| crystal | symmetry | case | functional | remark | result |
|---|---|---|---|---|---|
| the reaction CCCHCHCC* + O* → CCCHCCC* + OH* on Mo(321) | - | - | optB88-vdW//rev-vdW-DF2 | not checked against measurements | reaction energy (each species adsorbed separately) 0.88 eV |
| gas-phase ion-pair formation e⁻ + SiF(NMe2)3 → Si(NMe2)3⁺ + F⁻ + e⁻ | - | - | B2GP-PLYP-D3(BJ)//ωB97X-D3(BJ) | not checked against measurements | thermochemical threshold energy at 0 K 8.41 eV |
| Pt | Fm-3m | free-standing 4.98 nm thick (111) film, 22 atomic layers, 300 K, current along [10-1], by projection on atomic spheres | GGA-PBEsol | - | share of the ballistic conductance (layer 1 from the top) 4.1 %; share of the ballistic conductance (layer 2 from the top) 4.9 %; share of the ballistic conductance (layer 3 from the top) 4.6 %; share of the ballistic conductance (layer 4 from the top) 4.5 %; share of the ballistic conductance (layer 5 from the top) 4.5 %; share of the ballistic conductance (layer 6 from the top) 4.5 % |
| TiN (100), bare | - | reaction APTES → C9H22NO3Si* + H* (by C-H scission, with the H going to the surface's N; APTES = (3-aminopropyl)triethoxysilane), at a gas pressure of 10 Pa, in a 1.16 nm² simulation cell | transition-state theory on rev-vdW-DF2//r2SCAN+rVV10 | this method missed its lab check on sticking probabilities; crowded by its periodic images; the product can fall back, so it assumes a further step that takes 1 s; with estimated vibrations | log10 of the net rate per site in s⁻¹, ignoring competing reactions (150 °C) -9.2; log10 of the net rate per site in s⁻¹, ignoring competing reactions (250 °C) -7.0; log10 of the net rate per site in s⁻¹, ignoring competing reactions (350 °C) -5.5; log10 of the net rate per site in s⁻¹, ignoring competing reactions (450 °C) -5.9 |
| wurtzite gallium mononitride | No. 186 | pair made of H at an interstitial site and a vacancy on the Ga sublattice, q = -1, S = 1/2, approximately C1 symmetry | HSE06 | - | net spin on all the Ga atoms -0.01 electrons; net spin on all the H atoms 0.01 electrons; net spin on all the N atoms 1.01 electrons |
| cubic boron nitride | No. 216 | vanadium atom occupying a B lattice site, lowest-energy structure taken separately for each charge | HSE06 | not checked against measurements | transition level above the valence band top at a hydrostatic volume change of -1.5% (+1/0) 1.952 eV; transition level above the valence band top at a hydrostatic volume change of +1.5% (+1/0) 1.893 eV; transition level above the valence band top at -2% biaxial strain in the (001) plane in the most favourable orientation (+1/0) 1.971 eV; transition level above the valence band top at +2% biaxial strain in the (001) plane in the most favourable orientation (+1/0) 1.732 eV; transition level above the valence band top at -1% strain under uniaxial stress along [110] in the most favourable orientation (+1/0) 1.908 eV; transition level above the valence band top at +1% strain under uniaxial stress along [110] in the most favourable orientation (+1/0) 1.872 eV |
| substitutional Al on Si sites at the (113) twin boundary in C54 TiSi2 | - | 2.79 solutes/nm², a < b < c setting | LAK + Landauer transport | the same calculation in r2SCAN missed its lab check on pure metals' clean boundaries; may not be converged | specific resistance added to the clean boundary's 0.1 fΩ m²; specific resistance 1.76 fΩ m²; mean electron reflection probability 51.5 %; Landauer conductance per area 0.2931 ×10¹⁵ S/m² |
| non-crystalline InGaZnO4 | - | O atom (bonded to 1 In, 1 Ga and 1 Zn; 3.63 Å from the defect) at an O vacancy (charge 0; the missing O was bonded to 2 In and 2 Zn; nearest metals In at 1.4 Å, Zn at 1.8 Å, In at 2.4 Å, Zn at 2.8 Å and In at 3.8 Å) | r²SCAN | not checked against measurements; a learned potential made the glass; with the core hole its sign may differ | initial-state O 1s binding-energy shift (relative to its element's mean in the defect-free film) -0.36 eV; initial-state O 1s binding-energy shift (relative to the same atom without the defect) -0.12 eV |
| bare (110)-oriented surface of rutile-structured TiO2 | - | surface Ti atom (bonded to 5 O; 1.4 Å below the surface's top heavy atom; one of 6 alike) | HSE06 ΔSCF on r2SCAN+rVV10 geometries | less sure, as electrons probably drifted into a level that the hole pulls down; less sure for a transition metal in a compound | core-level Ti 2p3/2 binding-energy shift (relative to the substrate's own line) 0.04 eV |
| zinc-blende gallium monoarsenide | - | O atom occupying an As lattice site, net charge -1, off-centre O in the optimised geometry | GGA-PBEsol | from a small supercell, whose images affect the defect strongly; rough, as an atom is too loosely held to be harmonic | on-site force constant of O (softest direction) 1.7 eV/Å²; on-site force constant of O (intermediate direction) 9.9 eV/Å²; on-site force constant of O (stiffest direction) 15.0 eV/Å² |
| one V atom on free-standing monolayer 1H-MoS2 with a 21.8° tilt boundary of pentagons and heptagons, with S-S bonds | - | - | RPBE on r2SCAN+rVV10 geometries | not checked against measurements; a trap on the path costs more to leave; leaving the opening costs more | barrier to pass through the sheet from where it lands 0.01 eV |
| trisilylamine adsorbed on bare Cu2O(111) | - | adsorbed without dissociation, 0.81/nm² | r2SCAN+rVV10 | not checked against measurements; partly dissociated, with a bond stretched by over 18%; the surface is metastable, as it has a lower form; at best metastable, as a reacted form is lower in r2SCAN+rVV10 | adsorption energy (negative if bound) -1.65 eV |
| the gas-phase dissociative electron attachment e⁻ + PH2Br → PH2⁻ + Br | - | - | r2SCAN-D4//ωB97X-D3(BJ) | not checked against measurements | thermochemical threshold energy at 0 K 1.57 eV |
| amorphous indium gallium zinc oxide with an atomic ratio of In:Ga:Zn = 2:1:2 | - | nearest metal to an H on metal at an O vacancy holding two H (charge 0) | HSE06 ΔSCF on r2SCAN geometries | not checked against measurements; a learned potential made the glass; some sites include a lasting rearrangement of the glass | core-level In 3d binding-energy shift (relative to its element's mean in the defect-free film, mean over 4 sites where that is In) -0.18 eV; core-level In 3d binding-energy shift (relative to its element's mean in the defect-free film, lowest of 4 sites where that is In) -0.41 eV; core-level In 3d binding-energy shift (relative to its element's mean in the defect-free film, highest of 4 sites where that is In) -0.06 eV; scatter (1σ) of the core-level In 3d binding-energy shift (over 4 sites where that is In) 0.15 eV |
| hydrogenated amorphous silicon nitride (SiN:H) with 20% H (modelled as Si44N62H26) | - | one Ne atom, at one cell's bottleneck, in a ring of 9 Si and 9 N atoms, centred 1.43 Å from the nearest atom of the undisturbed glass, closest contact Ne to H 1.96 Å | transition-state theory on r2SCAN+rVV10 | not checked against measurements; the glass is a bond-switching model; uncertain by an order of magnitude or more; a real film may be far more permeable | log10 of the permeability in mol/(m s Pa) (that cell's, dilute gas, 25 °C) -28.7; log10 of the permeability in mol/(m s Pa) (that cell's, dilute gas, 200 °C) -23.2; log10 of the permeability in mol/(m s Pa) (that cell's, dilute gas, 400 °C) -20.5 |
| beta-trisilicon tetranitride | No. 176 | Sb atom occupying a N lattice site, charge -3, spin 1/2, on the N site with 3 Si at a mean 1.74 Å, about C1 symmetry, nucleus: Si with 2 N at 1.78 to 1.79 Å, 1 Sb at 2.39 Å and 1 Si at 2.40 Å, 2.39 Å from the atom with the most spin | HSE06 | this charge is never the stable one; the isotropic part lacks core polarization | principal ²⁹Si hyperfine value (smallest in size) -101 MHz; principal ²⁹Si hyperfine value (middle in size) -103 MHz; principal ²⁹Si hyperfine value (largest in size) -124 MHz |
| amorphous indium-zinc oxide (1:3 In:Zn) | - | O atom (bonded to 1 In and 3 Zn; 3.71 Å from the defect) at an O vacancy (charge 0; the missing O was bonded to 2 In and 2 Zn; nearest metals In at 1.4 Å, Zn at 2.1 Å, In at 2.7 Å, Zn at 3.2 Å and Zn at 3.3 Å) | r²SCAN | such values missed their lab check; a learned potential made the glass; includes a lasting rearrangement of the glass; the sign means little, as η is near 1 | quadrupole coupling C_Q of ¹⁷O -1.49 MHz; field-gradient asymmetry η 0.99 |
| As_Ir in IrAl(110) (Al/Ir-terminated, site depth 4.4 Å) | - | - | rev-vdW-DF2 | - | height of As above the clean surface's top atoms -4.21 Å; displacement of As from the lattice site 0.22 Å; distance from As to the nearest Al 2.65 Å; distance from As to the nearest Ir 2.82 Å; Bader charge of As -0.69 e; largest displacement of a host atom 0.18 Å |
| atomic W adlayer on tungsten (110) | - | 1.14 nm² surface supercell | rev-vdW-DF2 | not checked against measurements; a forced packing, past saturation | mean formation energy per adsorbate (15.8 per nm², against W(s)) 0.58 eV |
| NH2 adsorbed on fluorinated rutile SnO2(110), with 4.7 terminal F and 4.7 bridging F per nm² | - | coverage 0.78 per nm², intact | ωB97M-V//r2SCAN+rVV10 | not checked against measurements; depends on the slab's thickness | adsorption energy (negative if bound) -0.87 eV |
| the gas-phase dissociation BMe(NMe3)⁺ → BMe + NMe3⁺ | - | - | ωB97M-V//ωB97X-D3(BJ) | not checked against measurements | dissociation energy at 0 K 2.93 eV |
| polar o-phase (Pca21) ZrO2 (110) film with 8 layers of metal ions and vacuum on both sides | - | polar axis along c, 3 NH3 adsorbed on each surface per 37 Å² cell | r2SCAN+rVV10 | not checked against measurements | effective coordination number in cation layer 1 (counted from the surface, mean of both faces) 6.3; effective coordination number in cation layer 2 (counted from the surface, mean of both faces) 6.6; effective coordination number in cation layer 3 (counted from the surface, mean of both faces) 6.8; effective coordination number in cation layer 4 (counted from the surface, mean of both faces) 6.7 |
| bare NiSi(010), in the setting Pnma, whose b is the shortest axis | - | surface Si atom (bonded to 4 Ni and Si, and to C of the adsorbate; 0.1 Å above the adsorbate-free surface's top heavy atom) beside intact adsorbed CF2, coverage 0.89 per nm² | r2SCAN on r2SCAN+rVV10 geometries | the thin slab distorts; the surface is metastable, as it has a lower form; at best metastable, as a reacted form is lower; a bond of the surface opens | Bader charge of Si (ground state) 0.87 e; Bader charge of Si (with the core hole, counting its charge) -0.07 e |
| zinc-blende gallium(III) antimonide | No. 216 | Ta atom occupying a Ga lattice site | r2SCAN+rVV10 | - | Bader charge of the Ta atom (defect charge +1) 1.10 e; Bader charge of the Ta atom (defect charge 0) 0.99 e |
| a-HfO2 slab with 6.7 surface OH per nm² | - | tetrakis(tert-butoxo)hafnium adsorbed on a full inhibitor layer of butylphosphonic acid (bound by BuPO3H2 + OH* → PC4H10O3* + H2O; 3.3 per nm²), less one molecule per cell,, 1.19 nm² surface unit cell | transition-state theory on rev-vdW-DF2//r2SCAN+rVV10 | not checked against measurements; crowded by its periodic images; one patch of a glass that a learned potential made; with estimated vibrations | Arrhenius activation energy of molecular desorption (250 °C) 0.96 eV; log10 of the rate constant of molecular desorption in s⁻¹ (150 °C) 9.4; log10 of the rate constant of molecular desorption in s⁻¹ (250 °C) 11.6; log10 of the rate constant of molecular desorption in s⁻¹ (350 °C) 13.1 |
| CH2 on the 0.25 ML fcc-O (2×2) precovered Ir(111) surface | - | adsorbed without dissociation, 0.98/nm² | RPBE | not checked against measurements; partly dissociated, with a bond stretched by over 18%; at best metastable, as a reacted form is lower in r2SCAN+rVV10 | adsorption energy (negative if bound) -3.57 eV |
| Me-amd* + BH* formation from BHN(C(CH3)(NCH3))(CH3)* on a (111)-oriented Cu surface | - | Me-amd: N,N'-dimethylacetamidinate | optB88-vdW//rev-vdW-DF2 | not checked against measurements | reaction energy (each species adsorbed separately) 0.88 eV |
| amorphous indium-zinc oxide (1:1 In:Zn) | - | O atom (bonded to 3 In and 1 Zn at 2.06 to 2.27 Å), melt-quench model no. 3, without defects | LAK on r2SCAN geometries | such values missed their lab check; a learned potential made the glass | quadrupole coupling C_Q of ¹⁷O -1.84 MHz |
| sphalerite-structure AlN:La (16.7 at.% of cations) | - | σ = 0, single SQS configuration, Al40La8N48 | HSE06 on r2SCAN+rVV10 geometries | not checked against measurements | highest filled level relative to the wurtzite phase's (aligned at the anions) -0.27 eV; lowest empty level relative to the wurtzite phase's (aligned at the anions) 0.08 eV |
| N-substituted o-Hf0.5Zr0.5O2 (Pca2₁, polar) with N on 3.12% of anion sites and compensating vacancies on 1.56% of O sites | - | fully relaxed, one Hf16Zr16O61N2 SQS, uniform switching through the tetragonal P4_2/nmc structure | GGA-PBEsol | the same calculation in r2SCAN+rVV10 missed its lab check; real films switch at far lower fields | intrinsic coercive field from the path's steepest slope (forward) 12.7 MV/cm; intrinsic coercive field from the path's steepest slope (backward) 9.5 MV/cm |
| Si(111) surface with every top-layer atom capped by a single F | - | recoil ejection of F from the surface, F knocked outward at 0° to the surface normal, no atom higher, 1 F-Si bond to the substrate, 1.15 nm² supercell at 0 K | r2SCAN molecular dynamics | this method missed its lab check on differences between elements' cohesive energies; from the kinematics of one elastic head-on hit from behind, so not a sputtering threshold | minimum He ion energy to give the threshold recoil 11.6 eV; minimum Ne ion energy to give the threshold recoil 6.66 eV; minimum Ar ion energy to give the threshold recoil 7.62 eV; minimum Kr ion energy to give the threshold recoil 11.0 eV; minimum Xe ion energy to give the threshold recoil 15.1 eV; minimum electron energy to give the threshold recoil 54.7 keV |
| elementary step cyclo[C(C(CH2)2)CHCHC(CH3)CHCH]* + O* -> cyclo[C(C(CH2)2)CCHC(CH3)CHCH]* + OH* on the Ru(10-15) surface | - | - | harmonic transition-state theory on optB88-vdW//rev-vdW-DF2 | the same calculation in rev-vdW-DF2 missed its lab check on barriers | log10 of the forward rate constant in s⁻¹ (200 °C, per site at unit coverages) -4.8; log10 of the forward rate constant in s⁻¹ (300 °C, per site at unit coverages) -1.7; log10 of the forward rate constant in s⁻¹ (400 °C, per site at unit coverages) 0.4; log10 of the backward rate constant in s⁻¹ (300 °C, per site at unit coverages) 1.2 |